First-principles data

Q: What does DFT (PBE) give for the (100) surface plane of orthorhombic CoVSi (Pnma, No. 62) (slab thickness = 8.9 Å)?
A: The work function is 4.81 eV.

Q: What does DFT (PBEsol) give for a sheet of Janus SnSSe (P3m1) (2 layers) (remark: doubtful)?
A: The electron affinity is 5.60 eV.